Calculated properties

GGA-PBEsol predicts that trigonal PdCoSb2 (P-3m1) has a formation energy from the elements of -0.32 eV per atom. PET-OMat-S (machine-learned potential) predicts that tetragonal Nb5B2P (I4/mcm) has a formation energy from the elements of -0.74 eV per atom. TM gives monoclinic InBi3Sn2Se8 (C2/m) (remark: doubtful: it includes the strain energy of another functional's geometry) a formation energy from the elements of -0.45 eV per atom. OFR2 predicts that trigonal RhKCsF6 (P3m1) (remark: doubtful: it includes the strain energy of another functional's geometry) has a formation energy from the elements of -2.24 eV per atom. HSE gives Sc5Ir4In (P4/mmm) (remark: doubtful: it includes the strain energy of another functional's geometry) a formation energy from the elements of -1.11 eV per atom. BEEF-vdW gives Sc3Zn4Al2 (C2/m) (remark: doubtful: it includes the strain energy of another functional's geometry) a formation energy from the elements of -0.40 eV per atom. r²SCAN predicts that monoclinic Al3Zn6Sr3Si2Ge (C2) has a formation energy from the elements of -0.38 eV per atom. GGA-PBEsol predicts that Cd2AgInS4 (Cm) has a formation energy from the elements of -0.50 eV per atom.